Calculated properties

| compound | space group | system | theory | remark | DOS within ~0.4 eV of E_F [states/eV per atom] |
|---|---|---|---|---|---|
| Cu5Ir5NaY | Cmm2 | - | vdW-DF-cx | - | 0.679 |
| Al3B3N4Sb2 | P3m1 | - | DFT (LDA) | doubtful | 0.171 |
| Ti8C5 | R-3m | at 12 GPa | DFT-PBEsol | - | 0.479 |
| NbMo3S8 | Imm2 | -1.6% uniaxial strain along [100] | PBE+D3(BJ) | doubtful | 0.243 |